Task: estimate the PBE result for a Cd_Pd center in intermetallic PdNi (space group R3̄m) (25% Cd).
Answer: lattice constant a 2.738 Å, c lattice constant 25.64 Å, average distance from the impurity site to the 12 nearest atoms 2.789 Å and relative variation of the volume per atom 3.889 %

Q: What does PBE give for CoNiSi4 (space group C2/m) (remark: doubtful: it includes the strain energy of another functional's geometry)?
A: The formation energy from the elements is -0.43 eV/atom.

Q: What does RPBE+D3 give for a (010) thin film of mercury zinc telluride (Hg₂ZnTe₃) (about 13 Å thick ({110} on the underlying cubic axes), with Se for the outermost Te)?
A: The ionization potential (IP) is 4.89 eV.

Task: estimate the PBE result for the (112̄0) facet of hafnium zirconium titanium nitride (HfZrTi₂N₄) (space group R3̄m) (6.3 Å film).
Answer: DOS within ~0.2 eV of EF 0.562 states/eV per atom

Q: What does PET-OMAD-S (machine-learned potential) give for Pb₅S₂Se₃ (space group C2/m)?
A: The lowest optical-branch frequency at the BZ center (negative for an imaginary mode) is 34.12 cm^-1.

Task: estimate the PBE+D3(BJ) result for a two-dimensional crystal of BiSbS₃.
Answer: EA 5.16 eV

Task: estimate the PBE result for Ge₃Si₃C₂ (space group R3m).
Answer: lattice constant a 3.551 Å and c lattice constant 36.00 Å

In experiments on the (110) surface of GaAs (F-43m), the ionisation energy is 5.4 eV (single crystal, (110) face, cleaved surface, photoelectric yield spectra).
Q: What does PBEsol give for the (110) surface of zinc-blende GaAs (space group F-43m) (22.0 Å film)?
A: The ionization potential (IP) is 4.92 eV.

Task: estimate the r2SCAN+D3(BJ) result for WMoS₃Se (space group Cm).
Answer: cell volume per atom 18.6 Å³ per atom

Task: estimate the PBE result for Ga₂Al₂SiO₈ (space group Cm).
Answer: hole effective mass mh* harmonically averaged over directions 3.698 m0

Q: What does PET-OMAD-S (machine-learned potential) give for the (112̄0) facet of TlGaPAs (space group P3m1) (6.1 Å film)?
A: The surface energy per unit area is 0.43 J/m^2.

Task: estimate the r2SCAN result for the (001) surface of rock-salt InN (space group Fm-3m) (9.3 Å film).
Answer: average distance from each atom to its closest neighbor 2.316 Å, z_max − z_min of the slab's atomic positions 6.977 Å and minimum interatomic distance 2.313 Å

Task: estimate the MACE-MPA-0 (machine-learned potential) result for the (112̄0) facet of intermetallic PdNiBi₂ (space group P3̄m1) (6.3 Å film).
Answer: surface energy per unit area 0.71 J/m^2

Task: estimate the PBE+D3 result for the (112̄0) facet of Mg₂AsCl (space group R3m) (4.4 Å film).
Answer: ionization potential (IP) 5.44 eV

Q: What does HSE06 give for V substituting for W (site 2 of 4) in W2S3Se (space group P3m1) (25% V)?
A: The computed E_gap (HOMO-LUMO) is 0.000 eV, the total magnetization of the cell is 0.965 μB and the maximum local spin moment is 1.134 μB.

Q: What does HSE06@PBE give for a (10-10) film of Al5GaN6 (about 9 Å thick ({11-20} on the underlying hexagonal axes), with In for the outermost Al)?
A: The ionization potential (IP) is 5.88 eV.

Q: What does LDA give for cesium potassium palladium fluoride (CsKPdF₆) (space group F4̄3m)?
A: The average ε∞ is 2.361, the directionally averaged long-wavelength refractive index is 1.536 and the optical anisotropy Δn (ne − no) is 0.000.

Q: What does PBEsol give for the (111) facet of Mo (5.4 Å film)?
A: The DOS within ~0.2 eV of EF is 1.273 states/eV per atom.

Q: What does MACE-MPA-0 (machine-learned potential) give for a V_Ni⁰ center in palladium nickel silicide (PdNiSi₄) (space group R3̄m) (24-atom cell, from the pure elements) (remark: doubtful: it relaxed to a cell whose proportions differ from the given one's by over 8%)?
A: The formation enthalpy is 1.91 eV.

Q: What does RPBE give for the (110) facet of CsCl-type FeRh (10.5 Å film)?
A: The net magnetic moment μ is 2.13 μB/atom.

Q: What does optB88-vdW give for Ge₂SnN₄ (space group Pm)?
A: The conduction-band effective mass is 0.19 m0.

Q: What does PBEsol give for a N_C center in Si₂CGe (space group P3m1) (1 in 9)?
A: The lattice constant a is 3.438 Å, the c lattice constant is 5.894 Å, the average distance from the impurity site to the 4 nearest atoms is 2.042 Å and the relative variation of the volume per atom is 0.490 %.

Task: estimate the PBEsol result for AgVOSe (space group Pmm2).
Answer: DOS within ~0.4 eV of EF 0.531 states/eV per atom, degree of spin polarisation around EF 53.84 % and maximum local spin moment 1.743 μB

Q: What does HSE03 give for a Cd_Ti center in alpha-TiCl₃ (12.5% Cd)?
A: The total magnetization of the cell is 6 μB and the maximum local spin moment is 0.756 μB.

Q: What does r2SCAN give for Mn4Pt5Ni7 (space group Cmm2)?
A: The cell volume per atom is 12.9 Å³ per atom.

Task: estimate the PET-OMat-S (machine-learned potential) result for Ag₃TaS₂Te₂ (space group Cmm2).
Answer: incompressibility 21 GPa

Task: estimate the PBE result for the (112̄0) facet of 2H-CuScO₂ (6.4 Å film) (remark: doubtful: it includes the strain energy of another functional's geometry).
Answer: surface energy per unit area 0.96 J/m^2

Task: estimate the optB88-vdW result for a two-dimensional crystal of scandium niobium sulfide (ScNbS₄) (space group P2/m) (2 layers).
Answer: work function Φ 6.21 eV

Task: estimate the PBE result for the (100) facet of alpha-WO₃ (space group P4/ncc) (10.5 Å film) (remark: doubtful: it includes the strain energy of another functional's geometry).
Answer: surface energy per unit area 0.80 J/m^2

Q: What does PBE give for a V_N⁰ center in gallium nitride (GaN) (36-atom cell) (remark: doubtful)?
A: The total magnetization of the cell is 0.421 μB and the maximum local spin moment is 0.034 μB.

Q: What does PBE give for the (112̄0) facet of GaAlAsSb (space group P3m1) (4.2 Å film)?
A: The ionization potential (IP) is 5.35 eV.

Task: estimate the HSE06@PBE result for the (112̄0) facet of NaNCO (space group R3m) (6.9 Å film).
Answer: EA 1.34 eV